| crystal | symmetry | case | method | result |
|---|---|---|---|---|
| copper | Fm-3m | molybdenum as a solute on the (100) face, Mo atom adsorbed at the step, Mo–Mo spacing 7.6 Å along it, steps running along [011] between 11.4 Å terraces on non-reconstructed vicinal (9 -1 1) | GGA-PBEsol | height above the unrelaxed step edge 0.01 Å; offset from the unrelaxed step edge towards the lower terrace 2.47 Å; shortest Mo-Cu distance 2.51 Å |
| Ru | P63/mmc | adsorbed atomic O on the (0001) surface, unreconstructed, with the B step (close-packed, with a triangular microfacet), on the vicinal (01-19) surface with terraces 10.5 Å wide on average, between A and B steps in turn, one O per 8.1 Å of step, with O at the step, bonded to 2 Ru of the step's edge and 1 Ru of the step's foot | GGA-PBEsol | height above the unrelaxed step edge 0.04 Å; offset from the unrelaxed step edge towards the lower terrace 1.28 Å; shortest O-Ru distance 1.98 Å |